Calculated properties

formula	system	theory	remark	lowest segregation energy, referenced to a substitutional site in bulk MoSi2 (negative values favour segregation) [eV]
copper on Mo sites in the tetragonal MoSi2(110) / N-terminated TiN(111) coincidence interface	solute coverage 1 atom per 0.71 nm², 4:9 coincidence cell, 0.1° rotation, TiN strained 0.9% and 0.6%	r2SCAN	not checked against measurements; an idealized interface, with no sites tried inside the TiN; the solute relaxes over 1 Å off that site	-2.83